| compound | symmetry | functional | formation energy [eV/atom] |
|---|---|---|---|
| BaSrMgPd | R3m | MACE-MPA-0 (machine-learned potential) | -0.36 |